Calculated properties

compound	case	method	remark	result
clean (100) surface of MgO	ligand transfer O* + Hacnac → O-H* + acnac* (acnac = 4-iminopent-2-en-2-olate), which hands acnac to a top Mg atom (originally bonded to 5 O), in-plane supercell area: 1.41 nm2	transition-state theory on rev-vdW-DF2//r²SCAN+rVV10	not checked against measurements; the ligand ends on another atom	log10 k_ads→TS (s⁻¹) at 150 °C, adsorbed state as reactant 9.8; log10 k_ads→TS (s⁻¹) at 250 °C, adsorbed state as reactant 10.4; log10 k_ads→TS (s⁻¹) at 350 °C, adsorbed state as reactant 10.8
gaseous NbF4(NEtMe)⁻	doublet, anion of: (ethylmethylamido)tetrafluoroniobium	ωB97X-D3(BJ)	-	maximum Hirshfeld spin population ρs(F) 0.06; Hirshfeld fragment spin of the N-ethyl-N-methylamido moiety 0.05
wurtzite-phase Al0.67Sc0.33N (0001) layer between two grounded Ti-terminated TiN (111) contacts	8 cation planes thick, ordered alloy with zigzag chains of the rarer cation, rock-salt TiN strained to fit the film, single domain, with Al in place of the metal of the electrode's first plane at its top interface, polarized away from the top interface	r²SCAN+rVV10	not checked against measurements; the electrode is strained by up to 5.6%; an interface reacted	shift of the electron Schottky barrier at the upper interface relative to the unmodified interface -0.16 eV
non-crystalline Ga-Zn oxide of metal composition Ga:Zn = 1:1	O atom (bonded to 2 Ga and 1 Zn; 2.63 Å from the defect) at an O vacancy holding two H (charge 0; as two H on metals; the missing O was bonded to 2 Ga and 1 Zn; nearest metals Ga at 1.8 Å, Zn at 2.0 Å, Zn at 3.0 Å, Zn at 3.1 Å and Ga at 3.2 Å)	LAK on r²SCAN geometries	such values missed their lab check; a learned potential made the glass; includes a lasting rearrangement of the glass	C_Q(¹⁷O) 5.12 MHz